DFT results

[r²SCAN] tetragonal copper gallium selenide Cu3Ga4Se8 in P-4, #81: computed bandgap = 0.0 eV
[r²SCAN + spin-orbit coupling] orthorhombic Cs-Rb-Mg-Sn compound CsRbMgSn in Amm2, #38: spin splitting of the valence band = 0.00 meV, spin-splitting energy ΔE (CB) = 7 meV, conduction-band spin-splitting coefficient α = 0.30 eV Å
[r²SCAN] orthorhombic sodium silver fluoride NaAg3F4 in Pmmn, #59: average Bader volume of Na = 8.4 Å^3, average Bader volume of Ag = 20.4 Å^3, average Bader volume of F = 14.7 Å^3
[r²SCAN] tetragonal Sr-Hf-Rh compound SrHfRh2 in P4/mmm, #123: first-neighbor distance r(Hf–Rh) = 2.75 Å, first-neighbor distance r(Sr–Rh) = 3.21 Å